[ωB97M-V/SMD//B3LYP-D4] the aqueous cleavage of the Ge-Sn bond of GeH3-SnH3 (a cluster model of GeSn) by F⁻, 3 further explicit waters, etchant at 1 mol/L, direct path with no adduct (remark: this method missed its lab check): ΔG of the reactant complex vs. separated reactants (25 °C) = 33.2 kJ mol⁻¹, Gibbs energy of the first transition state relative to the separated reactants (Ge-F forms, Ge-O forms and Ge-Sn breaks, 25 °C) = 116.1 kJ/mol, G(intermediate) − G(separated reactants) at 25 °C (bond broken, new group on the center) = 103.7 kJ mol⁻¹, free energy of the hydrogen-transfer transition state TS2 with respect to the isolated reactants at 25 °C = 145.7 kJ mol⁻¹, G(product complex) − G(separated reactants) at 25 °C = 76.3 kJ mol⁻¹
[r²SCAN+rVV10] hydroxylated α-Al2O3(0001), with 15.3 bridging OH per nm², loss peak (mostly the O-H stretch of OH bonded to two Al; the higher in wavenumber of 2 such) in the infrared difference spectrum (after less before, reacting groups only, field normal to the surface, 20 cm-1 line width) of the step O-H* + HfI4 → O-HfI3* + HI, 1.4 nm² cell (remark: not checked against measurements; the product may have lower forms): IR intensity loss per cell (equivalent single line of the same peak height) = 37 km/mol
[r²SCAN+rVV10] 4-layer stack of H-MoTe2 in AbA BcB CaC AbA stacking, stacking listed bottom to top, anions in uppercase: lattice constant a (taken from the isolated layer and kept fixed) = 3.536 angstrom
[HSE06-D3(BJ)//r²SCAN+rVV10 with a CCSD(T) cluster correction] hydrogen-terminated Si(001)-2×1 surface, reaction GeH3(g) + H* → GeH4(g) (abstraction by a radical) at a surface Si atom, calculated in a cell of 2.36 square nanometers (remark: r2SCAN+rVV10 missed its lab check on barriers; a barrierless path may exist): intrinsic activation energy (adsorbed state to transition state) = 0.23 eV, E_TS relative to the separated reactants = -0.07 eV, transition-state energy relative to the adsorbed products = 0.38 eV, overall ΔE‡ including the desorption step (greatest rise from any state to any that follows it) = 0.23 eV
[B2GP-PLYP-D3(BJ)//ωB97X-D3(BJ)] the gas-phase ion-pair formation e⁻ + YH(vinyl)2 → Y(vinyl)2⁺ + H⁻ + e⁻ (remark: not checked against measurements): thermochemical reaction threshold ΔE(0 K) = 7.84 eV
[harmonic transition-state theory on optB88-vdW//rev-vdW-DF2] reaction AlH(iPr-amd)* → AlH* + iPr-amd* on Al/Co-terminated CoAl(110), iPr-amd: N,N'-diisopropylacetamidinate (remark: the same calculation in rev-vdW-DF2 missed its lab check on barriers; a much lower path may exist; DFT didn't follow the whole path): log10(k_f/s⁻¹) at 200 °C = -15.7, log10(k_f/s⁻¹) at 300 °C = -11.2, log10(k_f/s⁻¹) at 400 °C = -8.0, log10 of the reverse rate coefficient in s⁻¹ per surface site at 300 °C, for unit coverages of the reacting species = 1.5
[r²SCAN+rVV10] silanol-terminated SiO2(101) in the α-cristobalite structure, α_OH = 4.9 OH/nm² (single silanols only), reaction O-H* + Sb(OEt)3 → O-Sb(OEt)2* + EtOH (first ligand exchange), cell cross-section 1.63 nm² parallel to the surface (remark: this method missed its lab check on barriers; a lower path may exist): ΔE‡ (from the adsorbed state) = 0.57 eV, transition state energy with respect to the isolated reactants = -0.75 eV, barrier for the back reaction of the adsorbed products = 0.88 eV, E_a,overall incl. desorption (largest energy increase from any state to a later one) = 0.87 eV
[HSE06 on r²SCAN geometries] amorphous mixed oxide of indium, gallium and zinc in the atomic proportions 1:2:1, Ga atom (bonded to 4 O; 3.33 Å from the defect) at an O vacancy holding one H (charge -1; as H on metal; the missing O was bonded to 1 In, 1 Ga and 1 Zn; nearest metals In at 2.0 Å, Zn at 2.1 Å, Ga at 2.6 Å, Ga at 3.2 Å and Zn at 3.5 Å) (remark: such values missed their lab check; a learned potential made the glass; metals trap two of the electrons, and in HSE06 such forms are almost never as stable as charge +1; includes a lasting rearrangement of the glass): C_Q (e²qQ/h) of ⁷¹Ga = 10.0 MHz
[PBE0-D3(BJ)//ωB97X-D3(BJ)] gaseous TiCpMe2⁻, triplet, anion of: (cyclopentadienyl)dimethyltitanium (remark: the singlet is spin-contaminated, so the true gap is probably about twice this): ΔE(triplet → singlet) excluding zero-point energy = 0.26 eV
[ωB97M-V/SMD//B3LYP-D4] Si–F bond cleavage in Si(OH)2F-F via acid hydrolysis with H3O⁺ in water, associative attack at 1 molar etchant, with 3 more water molecules included explicitly (remark: this method missed its lab check; probably too high, as the hydronium must stay beside the bond): maximum Gibbs energy rise from the reactants or any minimum to a later transition state at 25 °C = 90.6 kJ mol⁻¹, log₁₀(k_TST/s⁻¹) per bond (25 °C, [etchant] = 1 M) = -3.1, log k_2 (Eyring, per bond, k_2 in M⁻¹ s⁻¹, 25 °C, infinite dilution) = -3.1
[ωB97M-V without VV10//ωB97X-D3(BJ)] gaseous Ti(OMe)3(SMe), name: (methanethiolato)trimethoxotitanium: dipole moment μ = 2.58 D
[a collision-limit estimate on r²SCAN-D4//PBE0-D3(BJ)] gas-phase reaction TaO(NH2)3 → TaO(NH2)2 + NH2 (remark: not checked against measurements; a structure keeps a stray imaginary mode): log10 of an upper bound on the high-pressure rate constant in s⁻¹ at 200 °C = -27.2, log10 of an upper bound on the high-pressure rate constant in s⁻¹ at 300 °C = -19.4, log10 of an upper bound on the high-pressure rate constant in s⁻¹ at 400 °C = -13.9
[r²SCAN+rVV10] bare (0001)-oriented ruthenium surface, C atom (in C5H7CuO2; bonded to O and 2 C; one of 2 alike) of the adsorbed product of the step Cu(acac)2 → Cu(acac)* + acac*, surface coverage 0.99 nm⁻² (remark: the product may have lower forms): bond distance R(C–O) = 1.26 angstrom, smallest bonded C–C distance = 1.43 angstrom, maximum C–C bond length = 1.50 angstrom, z − z(top heavy atom of the adsorbate-free surface) = 3.0 angstrom
[PBEsol ΔSCF on r²SCAN+rVV10 geometries] a-InGaZnO4 with OH coverage of 6.9 nm⁻², C atom (in C4H10Al; bonded to 2 H, C and Al; C-C 1.54 Å, C-Al 2.01 Å) of reacted AlEt3 (split into C4H10Al (on O) and C2H5 (on Ga)), surface coverage 0.86 nm⁻² (remark: its lab check passed, but had no case like this; one small patch, and a learned potential made the glass; the surface is metastable, as it has a lower form; other products may be lower): E_B(C 1s) (adsorbate-free surface E_vac = 0, calibrated to one experimental line) = 288.37 eV
[ωB97X-D3(BJ)] intermediate in the Ir(SiH3)Cl2 + HCl channel of the gas-phase IrCl3 + SiH4 reaction, triplet, whose only reacting bonds are the old Ir-Cl and the new Ir-Si: H-Cl internuclear distance for the bond formed in going from reactants to products = 2.57 angstrom, Mayer bond order for the hydrogen–chlorine bond established in the course of the reaction = 0.02
[transition-state theory on optB88-vdW//r²SCAN+rVV10] m-ZrO2(-111) hydroxylated with 4.5 bridging OH nm⁻², reaction [C5H13O2Si]* + Ru(tmm)(CO)3 → [C5H13O2Si]Ru(tmm)(CO)2* + CO (Ru(tmm)(CO)3 = tricarbonyl(trimethylenemethane)ruthenium) at a full inhibitor layer of trimethoxy(propyl)silane (bound by Si(nPr)(OMe)3 + H* → SiC5H13O2* + CH4O; 2.3 per nm²), A = 1.33 nm², P = 10 Pa (remark: not checked against measurements; from a constrained structure, not a true saddle; the final products' energy is unknown; with estimated vibrations): log10 of the net rate per site in s⁻¹ at 150 °C, ignoring competing reactions = -48.4, log10 of the net rate per site in s⁻¹ at 250 °C, ignoring competing reactions = -39.3, log10 of the net rate per site in s⁻¹ at 350 °C, ignoring competing reactions = -33.0
[HSE06] 4H-SiC [P63mc], S dopant on a C site (SC), charge-state-specific ground-state geometry (remark: not checked against measurements): ΔV_rel (q = +2, E_F = E_V) = 9.5 Å3, V_rel (q = +2, E_F = CBM) = 10.3 Å3, dE_f/dε_∥ ((001) biaxial strain, tension positive, charge state +2, E_F = E_VBM) = -319 meV/%, dE_f/dε (uniaxial stress ∥ [100], tensile ε > 0, q = +2, E_F = E_VBM) = -126 meV/%
[transition-state theory on r²SCAN-D4//PBE0-D3(BJ)] gas-phase reaction B(NEtMe)3 → B(NHMe)(NEtMe)2 + C2H4 (remark: not checked against measurements): lg(k∞/s⁻¹) at T = 200 °C = -17.8, lg(k∞/s⁻¹) at T = 300 °C = -12.3, lg(k∞/s⁻¹) at T = 400 °C = -8.4
[transition-state theory on ωB97M-V//r²SCAN+rVV10] amorphous HfO2 with 6.7×10¹⁴ OH/cm², reaction MoCl5 → MoCl4* + Cl*, A = 1.19 nm², P = 10 Pa (remark: r2SCAN+rVV10 missed its lab check on sticking probabilities; one patch of a glass that a learned potential made; other bonds change too): log10 of the rate constant of the reverse reaction in s⁻¹ at 250 °C = 0.7, log10 of the reaction probability at 250 °C = 0.0
[ωB97M-V/SMD//B3LYP-D4] aqueous cleavage of the Si-Si bond of SiF-Si across the dimer of a nine-atom cage cut from Si(100) and capped with H (a cluster model of silicon) by F⁻, associative attack at 1 molar etchant, with 3 more water molecules included explicitly (remark: this method missed its lab check; no saddle was found, so a constrained structure stands in for it): Gibbs energy change from the separated reactants to transition state 2 (Si–Si bond scission) at 25 °C = 26.9 kJ mol⁻¹, relative Gibbs energy of the third transition state (Si-O bond formation, 25 °C, separated reactants = 0) = 28.6 kJ mol⁻¹
[r²SCAN + harmonic transition-state theory on rescaled RPBE geometries and vibrations] Ni [Fm-3m], interstitial H (H_i) diffusion, FM state, tunnelling effects not included (remark: the same calculation in RPBE missed its lab check on activation energies; this functional tends to overestimate metals' moments): log₁₀ D (D in m²/s) at 100 °C = -12.4, log₁₀ D (D in m²/s) at 400 °C = -9.7, log₁₀ D (D in m²/s) at 800 °C = -8.4, apparent activation energy of the diffusion coefficient at 400 °C = 0.45 eV, log10 D_0 (D_0 in m²/s, T = 400 °C) = -6.3
[B2GP-PLYP-D3(BJ)//ωB97X-D3(BJ)] e + MnO(OH) → OH + MnO+ + 2e (dissociative ionization, gas phase) (remark: not checked against measurements): thermochemical reaction threshold ΔE(0 K) = 12.20 eV
[RPBE + transition-state theory with a kT/h prefactor] near-interfacial V_O in Si0.75Ge0.25(001)/SiO2/HfO2 (Si0.75Ge0.25 pseudomorphic to Si), 1.2 Å into the amorphous SiO2 from interface 1, the upper (001) face of Si0.75Ge0.25 against SiO2, total charge 0, reaction: Si-Si + H2 → Si-H + H-Si (remark: one path at one site in one model; not checked against measurements): common logarithm of the forward rate coefficient in s⁻¹, with zero-point correction, at 125 °C = -14.3, common logarithm of the forward rate coefficient in s⁻¹, with zero-point correction, at 400 °C = -3.0, log10 k_−1 (k_−1 in s⁻¹, reverse step, ZPE-corrected) at 125 °C = -17.5, log10 k_−1 (k_−1 in s⁻¹, reverse step, ZPE-corrected) at 400 °C = -4.8
[r²SCAN+rVV10] zinc-blende GaSb [F-43m], N on Sb's site: d_min(N–Ga), q = -2 = 2.05 angstrom, displacement of N from the lattice site in charge state -2 = 0.05 angstrom
[scalar-relativistic r²SCAN] pair of neutral C and Ag atoms in vacuum, lowest electronic state found, unrestricted calculation: net number of unpaired spins at a separation of 1.6 Å = 3, net number of unpaired spins at a separation of 1.8 Å = 3
[r²SCAN+rVV10] initially bare Mo(110), after adsorbing 21.5 F per nm², reaction F(g) → F(surface), 0.84 nm² cell (remark: this method missed its lab check; a rebuilt layer, which a real surface needn't reach): mean ΔE_rxn from zero up to this coverage = -4.71 eV
[transition-state theory on r²SCAN+rVV10] amorphous Si3N4 with 4.3 NH2 and 4.3 NH per nm², FC6H4NH2 adsorbed, 1.16 nm² cell, gas at 10 Pa (remark: not checked against measurements; one patch of a glass that a learned potential made; the reference surface relaxed to a lower form; the slab has a lower form): log10 θ_eq of the intact molecule at 250 °C, neglecting reactions = -5.6
[r2SCAN] interstitial O near the interface of amorphous SiO2 on amorphous InGaZnO4, 3.2 Å into the amorphous InGaZnO4 from interface 2, bonded to 2 In + 1 O at charge +1, bonded to 3 In + 1 Zn at charge -2 (remark: one site in one model; shallow levels aren't counted; includes a wider rearrangement of the stack): thermodynamically stable charge state with E_F at the valence band maximum of amorphous InGaZnO4 = 1 e, equilibrium charge state at E_F = E_C in a-InGaZnO4 = -2 e
[ωB97X-D3(BJ)] the gas-phase reaction MoCl5 + SiH(OSiH3)3 → Mo(Si(OSiH3)3)Cl4 + HCl, second reactant: a molecular model of a hydride; surface modeled: silica (remark: the new group bends back onto the metal, which a surface may not allow): ΔS_r(T = 298 K, P = 1 bar) = -51.2 J/(mol K), zero-point energy correction to the reaction enthalpy = -3.4 kJ mol⁻¹
[r²SCAN+rVV10//rev-vdW-DF2] Al/Rh-terminated RhAl(110) with adsorbed Rh(PF3)4 (remark: the same calculation in rev-vdW-DF2 missed its lab check): E_form using solid Rh and HF, PH3 and H2 gases as references = -10.23 eV
[HSE06] zinc-blende GeSi [F-43m], Co dopant on a Ge site (CoGe) (remark: a charge may not be stable; this method missed its lab check): lowest stable net charge = -2 e
[RPBE//rev-vdW-DF2] CCHCHCHC(ads) → CHCHC(ads) + CHC(ads) on NiSi2(111) with Si termination (remark: not checked against measurements; the surface itself rearranges): ΔE of reaction with adsorbates at infinite separation = 0.32 eV